DFT results

At the r2SCAN level, Si at the Σ3 (112)[1-10] coherent twin boundary in bcc Mo (substituting for Mo, 2.74 solute atoms per nm²) shows a shortest Si–Mo interatomic distance of 2.64 Å, a net atomic charge of the Si solute from Bader analysis of -0.57 e and an additional expansion perpendicular to the boundary plane vs. the clean boundary of -0.07 Å.